DFT results

CaSe2 (C2/c) (on the lattice of SrSe2) was studied in DFT (LDA), where its calculated bandgap energy equals 0.23 eV.
Within HISS, SiS2 (P3221) (at 3 GPa) is found to have a calculated bandgap energy of 3.82 eV.